First-principles data

MS1 predicts that the (11-20) surface of RbSnInCl6 (space group P312) (10.6 Å film) (remark: doubtful: it includes the strain energy of another functional's geometry) has a γ_surf of 0.1 J m⁻².